Calculated properties

## rhombohedral CoPdGe<sub>4</sub> (space group R-3m), Pd<sub>Co</sub><sup>×</sup> defect, 24-atom cell, μ<sub>i</sub> = μ<sub>i</sub>(pure element)
HSE06 results
remark: doubtful: it includes the strain energy of another functional's geometry
defect formation enthalpy ΔH<sub>f</sub>: -0.48 eV

## rhombohedral V<sub>3</sub>W<sub>3</sub>Ge<sub>2</sub> (space group R32), (10-10)-oriented surface, thickness t = 5.9 Å
PBEsol results
calculated band gap: 0.00 eV

## trigonal Sc<sub>3</sub>Pd<sub>2</sub>Ni (space group P-3m1)
SG4 results
electronic density of states near the Fermi level (within about 0.4 eV): 0.724 states/eV per atom

## SiGe (space group R3m), neutral Ge-on-Si antisite (site 5 of 8), 48-atom cell, Si-rich
PET-MAD-S 1.6 (machine-learned potential) results
defect formation enthalpy ΔH<sub>f</sub>: -0.04 eV